First-principles data

r2SCAN, under hydrostatic pressure run on WSc6O12 in R-3 finished: bulk modulus from hydrostatic compression = 181 GPa